Calculated properties

- HfBC (P6₃/mmc, #194): r²SCAN DOS near EF (about ±0.2 eV) 0.365 states/eV per atom, directionally averaged bare plasma frequency 7.495 eV, bare in-plane plasma frequency ωp,ab 7.311 eV, Drude plasma frequency for light polarized along c 7.851 eV, product of resistivity and electron mean free path, averaged over directions 6.844 10⁻¹⁶ Ω m², ρλ perpendicular to the c-axis 7.125 10⁻¹⁶ Ω m²
- Ta₂GaC MAX phase (P6₃/mmc, #194), (0001) plane strained biaxially by +2.4%: AM05 DOS near EF (about ±0.2 eV) 0.406 states/eV per atom, strain energy per atom 15.09 meV per atom, half-trace of the in-plane stress tensor (compression negative) 7.134 GPa
- CoAl₃ (P4/mmm, #123): BEEF-vdW DOS near EF (about ±0.2 eV) 0.476 states/eV per atom, Fermi velocity averaged over the Fermi surface 5.676 10⁵ m/s, G_VRH 30.12 GPa, Hill Young's modulus EH 82.73 GPa, elastic constant C11 211.4 GPa, elastic constant C12 70.47 GPa
- V2Ga3 (C2/m): r²SCAN DOS near EF (about ±0.2 eV) 0.374 states/eV per atom
- Ta₇Ir (Pm3̄, #200): optB88-vdW DOS near EF (about ±0.2 eV) 0.873 states/eV per atom
- PdNO₂F₆ (Cmmm, #65), under 1.5 GPa: r²SCAN+D3(BJ) DOS near EF (about ±0.2 eV) 0.499 states/eV per atom, spin polarization near EF -92.11 %, highest spin moment of any atom 0.375 μ_B
- MoRu3Ge2 (P4/mmm): LDA DOS near EF (about ±0.2 eV) 0.549 states/eV per atom, G_VRH 115.5 GPa, Hill Young's modulus EH 305.0 GPa, elastic constant C11 473.5 GPa, elastic constant C12 152.9 GPa, elastic constant C13 218.9 GPa
- Ru₂Al₃ (P3̄m1, #164): MVS DOS near EF (about ±0.2 eV) 0.354 states/eV per atom